First-principles data

We ran r2SCAN on tetragonal double perovskite strontium zinc tungstate and found that its mean LO-phonon energy E_LO is 67 meV.